DFT results

compound, symmetry, case, method, remark, result
SiC, "P63mc, No. 186", "substitutional Zr on the Si site at the (4,1) stacking fault on the (0001) plane, 4H, Zhdanov sequence towards the Si face, q = 0", r²SCAN (VASP), not checked against measurements, "stacking-fault segregation energy (site closest to the fault plane, bulk k-site reference, negative if favorable) 0.224 eV; segregation energy E_seg from the bulk cubic (k) site to the most favourable site near the fault (negative for binding) 0.010 eV"
Ru, "P63/mmc, No. 194", Sb_Ru at the (0001) I2 stacking fault, PBEsol on r²SCAN geometries, not checked against measurements; the reference site may not be converged, "E_seg at the site nearest the fault plane, negative for binding -0.807 eV"